Simulation summary

compound	space group	system	method	remark	result
In2Al4As4BiP	P3m1	under 4.5 GPa	DFT (PBEsol)	-	average DOS within approximately ±0.4 eV of the Fermi level 0.148 states/eV per atom
HfZr5N6	C2/m	+1.5% axial strain along [010] at fixed cross-section	DFT (PBEsol)	-	average DOS within approximately ±0.4 eV of the Fermi level 0.323 states/eV per atom; E_strain 3.663 meV per atom; uniaxial stress (tension positive) 6.891 GPa
Ge3C2S2	P3	under biaxial strain of +1% in the (0001) plane	DFT (PBEsol)	-	average DOS within approximately ±0.4 eV of the Fermi level 0.192 states/eV per atom; E_strain 0.264 meV per atom; mean in-plane normal stress in the tension-positive convention 0.554 GPa
Ca2Cu	Pnma	+3.6% axial strain along [100] at fixed cross-section	DFT (PBE)	-	average DOS within approximately ±0.4 eV of the Fermi level 0.788 states/eV per atom
ordered Hf0.25Ti0.75Si2	C222	-	LAK	-	average DOS within approximately ±0.4 eV of the Fermi level 0.317 states/eV per atom
HfNb3S8	C2/m	-	rev-vdW-DF2	-	average DOS within approximately ±0.4 eV of the Fermi level 0.466 states/eV per atom
Mg5Co9P7	P-6	+2% axial strain along [0001] at fixed cross-section	SCAN	-	average DOS within approximately ±0.4 eV of the Fermi level 0.621 states/eV per atom
WHf2MoS5Se3	Pm	-	r2SCAN+D3(BJ)	-	average DOS within approximately ±0.4 eV of the Fermi level 0.465 states/eV per atom
PdIr3GeSi	Pmma	using the PdNi3GeSi cell parameters	DFT (PBEsol)	-	average DOS within approximately ±0.4 eV of the Fermi level 0.536 states/eV per atom
PtPdSi	P-43m	-	DFT (PBE)	-	average DOS within approximately ±0.4 eV of the Fermi level 0.435 states/eV per atom; max. Γ phonon freq. (computed cell) 360.1 cm⁻¹; ΔE vs. F-43m order 11.15 meV per atom
MnNi2Cu	Cmmm	under uniaxial strain of -0.5% in the [100] direction	DFT-LDA	doubtful	average DOS within approximately ±0.4 eV of the Fermi level 0.887 states/eV per atom
B6NP3Sb2	P3m1	-	DFT (PBE)	-	average DOS within approximately ±0.4 eV of the Fermi level 0.059 states/eV per atom
Si6Ge5Sn	P3m1	-1% uniaxial strain along [0001]	rev-vdW-DF2	-	average DOS within approximately ±0.4 eV of the Fermi level 0.067 states/eV per atom
MnFe2Pd4Pt5	Pmm2	under uniaxial strain of +1% in the [010] direction	DFT (PBEsol)	-	average DOS within approximately ±0.4 eV of the Fermi level 0.937 states/eV per atom; spin polarisation of the electronic states near the Fermi level -22.20 %; maximum site-projected spin moment 3.724 μB; E_strain 0.659 meV per atom; uniaxial stress (tension positive) 1.695 GPa
Mn2PtGa	Pmmm	+2% uniaxial strain along [010]	LDA (VWN)	-	average DOS within approximately ±0.4 eV of the Fermi level 0.907 states/eV per atom; maximum site-projected spin moment 2.880 μB
TaWMoN3	P-6m2	-	vdW-DF-cx	-	average DOS within approximately ±0.4 eV of the Fermi level 0.438 states/eV per atom
Ti2Ni	Fd-3m	under 6 GPa	DFT (PBEsol)	doubtful: the average over energy may be far from the value at the Fermi level itself, and can even change the other way	average DOS within approximately ±0.4 eV of the Fermi level 1.429 states/eV per atom
Zr4Mo5Fe3	C2/m	-	PW91	-	average DOS within approximately ±0.4 eV of the Fermi level 1.020 states/eV per atom
Sn4SSe5Te2	P3m1	-	DFT (PBE)	-	average DOS within approximately ±0.4 eV of the Fermi level 0.276 states/eV per atom
Mg10GeBi	C2	under 3 GPa	r2SCAN+D3(BJ)	-	average DOS within approximately ±0.4 eV of the Fermi level 0.408 states/eV per atom
WMo3Te8	Pm	+2% biaxial strain in the (001) plane	PBE+rVV10L	-	average DOS within approximately ±0.4 eV of the Fermi level 0.372 states/eV per atom; E_strain 6.959 meV per atom; mean in-plane normal stress in the tension-positive convention 2.389 GPa
Sc5Al2P7	C2/m	ε_biax = +2% in the (010) plane, all other strains zero	r2SCAN meta-GGA	-	average DOS within approximately ±0.4 eV of the Fermi level 0.108 states/eV per atom; E_strain 10.72 meV per atom; mean in-plane normal stress in the tension-positive convention 4.584 GPa
ZrNb5N6	R32	under biaxial strain of +4.5% in the (10-10) plane	r2SCAN meta-GGA	doubtful: the average over energy may be far from the value at the Fermi level itself, and can even change the other way	average DOS within approximately ±0.4 eV of the Fermi level 0.278 states/eV per atom
La3MnBr3	Pm-3m	non-spin-polarized	DFT (PBE)	-	average DOS within approximately ±0.4 eV of the Fermi level 0.920 states/eV per atom